Computed values

crystal  space group  case  functional  remark  result  experiment
α-quartz SiO2  P3221  (0001) surface, 10.9 Å film  LAK  doubtful: it includes the strain energy of another functional's geometry  surface energy 2.6 J/m²  SiO2 (quartz, P3121): mean surface energy = 0.78 J/m² (powder)
Sc6In2CN  Fm-3m  -  PBEsol  -  formation energy -1.1 eV per atom  -
MnFe2Co2  Immm  -  PBEsol  doubtful  volume 10 Å³ per atom  -
tetradymite-type Bi2Se2Te  -  2D form, 1-layer-thick film  LDA  -  ionization energy 6.1 eV  -
Mg6ZnS7  R-3m  neutral S monovacancy (site 3 of 4), 42-atom host supercell, chemical potentials taken from the elemental phases  MACE-MPA-0 (machine-learned potential)  -  formation energy 4.0 eV  -
PdSeS  P21/c  -  PET-MAD-S 1.6 (machine-learned potential)  doubtful: it relaxed to a cell whose proportions differ from the given one's by over 8%  shear modulus (Hill average) 18.69 GPa; Young's modulus (Hill average) 46.63 GPa  -
ZrWC2  P-6m2  (11-20) surface, 6.1 Å film  PBEsol  -  work function 3.5 eV  -
LiAgTa2O6  R3  neutral Ta monovacancy (site 1 of 2), 40-atom host supercell, chemical potentials taken from the elemental phases  MACE-MPA-0+D3(BJ) (machine-learned potential)  -  formation energy 13.2 eV  -